Computed values

In2AlGaO6 (Cm, No. 8) | DFT (PBEsol) | mean distance from Ga to its 4 nearest neighbours 1.850 Å | mean distance from Al to its 4 nearest neighbours 1.804 Å
In2GaB3Al2P8 (Pm, No. 6) | r2SCAN meta-GGA | mean distance from Ga to its 4 nearest neighbours 2.331 Å | mean distance from B to its 4 nearest neighbours 2.096 Å
Al2Ga6PAs7 (Cm, No. 8) | DFT (PBE) | mean distance from Ga to its 4 nearest neighbours 2.475 Å | mean distance from Al to its 4 nearest neighbours 2.473 Å
InSc2GaAl2N6 (Cm, No. 8) | DFT (PBE) | mean distance from Ga to its 4 nearest neighbours 2.020 Å | mean distance from Sc to its 4 nearest neighbours 2.093 Å
InGa2Al3P6 (Cm) | DFT (PBEsol) | mean distance from Ga to its 4 nearest neighbours 2.365 Å
AlGa7P2As6 (Cm) | DFT (PBEsol) | mean distance from Ga to its 4 nearest neighbours 2.428 Å | mean distance from Al to its 4 nearest neighbours 2.429 Å
BaSrAl4Ga4 (C2/m) | DFT (PBE) | mean distance from Ga to its 4 nearest neighbours 2.668 Å | mean distance from Al to its 4 nearest neighbours 2.685 Å
GaAlS3 (Cm, No. 8) | DFT (PBEsol) | mean distance from Ga to its 4 nearest neighbours 2.367 Å
LuAlGa2O6 (Cm, No. 8) | DFT (PBE) | mean distance from Ga to its 4 nearest neighbours 1.879 Å | mean distance from Al to its 4 nearest neighbours 1.952 Å
In2Ga3As5 (C2, No. 5) | DFT (PBEsol) | mean distance from Ga to its 4 nearest neighbours 2.461 Å
AlGa3As3Sb (Pmm2, No. 25) | r2SCAN meta-GGA | mean distance from Ga to its 4 nearest neighbours 2.517 Å
β-GaAlO3 | DFT-LDA | mean distance from Ga to its 4 nearest neighbours 1.830 Å
In3GaN4 (Cm, No. 8) | r2SCAN meta-GGA | mean distance from Ga to its 4 nearest neighbours 1.985 Å
MgInGaSnN4 (Pm, No. 6) | DFT (PBEsol) | mean distance from Ga to its 4 nearest neighbours 1.978 Å | mean distance from In to its 4 nearest neighbours 2.156 Å
In2GaAl2AsSb4 (C2, No. 5) | r2SCAN meta-GGA | mean distance from Ga to its 4 nearest neighbours 2.625 Å | mean distance from In to its 4 nearest neighbours 2.787 Å
InGaAl4N6 (Cm, No. 8) | DFT (PBEsol) | mean distance from Ga to its 4 nearest neighbours 1.954 Å | mean distance from In to its 4 nearest neighbours 2.109 Å